Computed values

| crystal | method | remark | reaction energy for separately adsorbed reactants and products [eV] |
|---|---|---|---|
| dissociation of adsorbed NH3 into NH2* and H* on Si-terminated t-MoSi2(112) (tetragonal) | rev-vdW-DF2 | not checked against measurements | -0.58 |